Crystal & Case & Theory & Remark & Segregation energy from the film's middle (negative if favorable) [eV per Y] \\
\hline
a free-standing (001) film of 6 cation layers cut from polar orthorhombic (Pca21) Hf0.5Zr0.5O2 & polar axis c, Hf and Zr in alternate planes, 1×2 cell, with 2 × (OH⁻ added on the positive face and H⁺ added on the negative face), doped with 1 Y for Hf and 1 interstitial H per 53 Å² cell, dopants in the outermost cation layer at the polarization's negative face & r²SCAN+rVV10 & this method missed its lab check & -1.645 \\